First-principles data

ordered CdS<sub>0.4</sub>Se<sub>0.4</sub>Te<sub>0.2</sub> [R3m] by r2SCAN+rVV10 -> formation energy from the elements -0.70 eV atom⁻¹